DFT results

CsIBr₂ [P6₃/mmc, No. 194]
functional: LDA
harmonic average of the effective mass of holes over crystal directions: 1.458 m₀

ordered Mg₀.₂₅Hg₀.₂₅Zn₀.₅S [P3m1, No. 156]
functional: PBEsol
harmonic average of the effective mass of holes over crystal directions: 0.433 m₀
GH: 22.85 GPa
modulus of elasticity (Hill average): 61.48 GPa
elastic constant C11: 94.98 GPa
elastic constant C12: 51.07 GPa